Calculated properties

* Ir1 Mo3 Ta4 (space group Pmmm), hafnium at the tantalum position (next to 4 Ir and 4 Mo), doped with 25% hafnium: PBEsol (remark: doubtful: the average over energy may be far from the value at the Fermi level itself, and can even change the other way) density of states within about 0.4 eV of the Fermi level 0.607 states/eV per atom
* PtS (space group P42/m), C substituting for S, 1 in 16: r2SCAN+SOC (remark: doubtful: it includes the strain energy of another functional's geometry) substitution energy 4.10 eV
* Al3 Co2 (space group P-3m1): r²SCAN lattice constant a 3.988 Å, lattice constant c 4.835 Å, density 4.958 g/cm³, mean distance to the nearest neighbour 2.402 Å, mean distance from Co to its 11 nearest neighbours 2.514 Å
* (100) Ga1 Ir2 Si1 Y1 surface (space group P4/nmm), 6.1 Å thick film: r²SCAN surface energy 1.76 J/m2
* Pb7Ga2 (space group P-31m): OFR2 volume 27.9 Å³/atom
* half-Heusler ZrPdGe: LC-ωPBE theoretical widest gap near the Fermi level 4.505 eV, theoretical gap between filled and empty levels 4.505 eV
* (110) Cu2 Sc2 Sn1 surface (space group Cmmm), 3.9 Å thick film: r2SCAN+SOC work function 3.50 eV
* Lu2O3 (space group R-3c), (10-11) surface, 9.2 Å film: PBEsol surface energy 1.84 J/m2
* Pt1 S2 (space group R-3m), isolated sheet, 3 layers thick: HSEsol electron affinity 4.57 eV
* CoIrAl2O8 (space group Immm): OFR2 (remark: doubtful) volume 9.3 Å³/atom
* Au1 S2 Sb2 (space group P-1), zinc at the gold position, site fraction 1/6: HSE06 (remark: doubtful: it includes the strain energy of another functional's geometry) substitution energy 0.17 eV
* (10-10) Co1 Nb1 surface (space group P6₃/mmc), 12.9 Å thick film: HSE06 density of states within about 0.2 eV of the Fermi level 0.800 states/eV per atom
* WMo2ReSe8 (space group Pm), sheet, 2 layers: rVV10 theoretical band gap 0.00 eV
* ordered BaAl₁.₅Ga₀.₅O₄ (space group P3): r²SCAN energy of formation -3.10 eV/atom
* Se3 Te3 Ti1 Zr2 (space group P3m1), phosphorus at the selenium position (site 3 of 3), site fraction 1/12: HSE06+D3(BJ) substitution energy 1.70 eV
* La2Pd2O5 (space group P42/m), (101) surface, 8.5 Å film: HSE06 theoretical band gap 2.09 eV